Computed values

hexagonal wurtzite Zn₀.₆₇Mg₀.₃₃O(0001) slab between the C-terminated (111) surfaces of two TaC electrodes shorted together, t = 8 cation layers, cation-ordered alloy (minority species in zigzag chains), TaC (B1) strained to lattice-match the film, abrupt monodomain model, P directed toward this interface
functional: r2SCAN+rVV10
remark: not checked against measurements
N_contacts/A for Zn(film)–Ta(electrode): 14.7 per nm²
shortest contact distance between film Zn and electrode Ta atoms: 3.49 angstrom
average Zn(film)–Ta(electrode) contact distance: 3.49 angstrom
N_contacts/A for Mg(film)–Ta(electrode): 11.0 per nm²
shortest contact distance between film Mg and electrode Ta atoms: 3.58 angstrom
average Mg(film)–Ta(electrode) contact distance: 3.60 angstrom